1. Th₂Co₃Au (space group P6̄m2): r2SCAN net spin moment 0.60 Bohr magnetons per atom
2. 1T-Nb₂CS₂ (space group P3̄m1), atomically thin sheet, number of layers: 1: PBE+D3(BJ) average distance from each atom to its closest neighbor 2.327 angstrom, height difference Δz between the highest and lowest atoms 5.668 angstrom, unit-cell parameter a 3.242 angstrom
3. Mn3Co3Si2 (space group R-3m): SevenNet-0 (machine-learned potential) elastic stiffness c44 52.99 GPa, ν (Hill average) 0.359
4. wurtzite InAs (space group P63mc), (10-10) surface, 3.7 Å film: PBEsol electron affinity 3.69 eV; vs experiment: InAs (phase not stated): electron affinity = 4.9 eV (vacuum-cleaved surface)